DFT results

DD-PBE0 on HSE06 geometries predicts that N on O's site next to Zr on Al's site in alpha-Al2O3 [R-3c] (charge +1, spin 1/2, about C1 symmetry, nucleus: O with 4 Al at 1.86 to 1.98 Å, 2.66 Å from the atom with the most spin) has a Fermi contact hyperfine coupling a_iso of ¹⁷O of -4.15 MHz, a ¹⁷O anisotropic HFCC A_aniso (A∥ = A_iso + 2A_aniso) of -3.45 MHz, an eQV_zz/h at the ¹⁷O nucleus of 2.51 MHz and a site spin magnetisation (Voronoi-cell integration) of 0.017 electrons.
hybrid DFT (HSE06) predicts that a substitutional titanium impurity at the hafnium site complexed with a substitutional silicon impurity at the hafnium site in ferroelectric orthorhombic HfO2 (charge +1, spin 1/2, about C1 symmetry, nucleus: O with 1 Si at 1.86 Å and 2 Hf at 2.08 to 2.21 Å, 2.27 Å from the atom with the most spin) (remark: a lower, rearranged state exists; the electron may be partly the host's own) has a Fermi contact hyperfine coupling a_iso of ¹⁷O of -42.2 MHz, a ¹⁷O anisotropic HFCC A_aniso (A∥ = A_iso + 2A_aniso) of -36.0 MHz, an eQV_zz/h at the ¹⁷O nucleus of -2.81 MHz, a η of 0.54, a site spin magnetisation (Voronoi-cell integration) of 0.211 electrons and a l = 0 projected spin population in the atom's PAW sphere of 0.007 electrons.
r²SCAN on HSE06 geometries gives a substitutional germanium impurity at the zirconium site complexed with a substitutional carbon impurity at the oxygen site in monoclinic O2Zr [P2_1/c, no. 14] (charge -1, spin 1/2, on the O site with 4 Zr at a mean 2.21 Å, about C1 symmetry, nucleus: O with 3 Zr at 2.04 to 2.15 Å, 2.71 Å from the atom with the most spin) (remark: this charge is never the stable one; in a test radical the isotropic part was over 25% off the all-electron value) a Fermi contact hyperfine coupling a_iso of ¹⁷O of -8.96 MHz and a ¹⁷O anisotropic HFCC A_aniso (A∥ = A_iso + 2A_aniso) of -2.94 MHz.
DD-PBE0 on HSE06 geometries gives a substitutional lithium impurity at the gallium site complexed with a substitutional iron impurity at the gallium site in beta-Ga2O3 (charge +1, spin 3, on the Ga site with 4 O at a mean 1.84 Å and the Ga site with 6 O at a mean 2.00 Å, about C1 symmetry, nucleus: O with 2 Ga at 1.89 to 2.01 Å and 1 Li at 1.92 Å, 3.54 Å from the atom with the most spin) a Fermi contact hyperfine coupling a_iso of ¹⁷O of -10.6 MHz, a ¹⁷O anisotropic HFCC A_aniso (A∥ = A_iso + 2A_aniso) of -21.0 MHz, an eQV_zz/h at the ¹⁷O nucleus of -12.3 MHz and a site spin magnetisation (Voronoi-cell integration) of 0.820 electrons.